Computed values

cubic boron monoarsenide (space group F-43m, no. 216), chromium incorporated on the boron sublattice (Cr(B)), total magnetic moment 3 μB for q = 0 and 4 μB for q = -1
functional: r2SCAN
remark: such values missed their lab check
reorganization energy in charge state 0, from the optimized geometry of charge state -1: 0.16 eV
Huang-Rhys parameter for charge state 0, from the relaxed geometry of charge state -1: 10
energy of the effective phonon mode at charge 0, 1D configuration coordinate for the 0/-1 transition: 15 meV
reorganization energy in charge state -1, from the optimized geometry of charge state 0: 0.13 eV
Huang-Rhys parameter for charge state -1, from the relaxed geometry of charge state 0: 8.3
energy of the effective phonon mode at charge -1, 1D configuration coordinate for the 0/-1 transition: 16 meV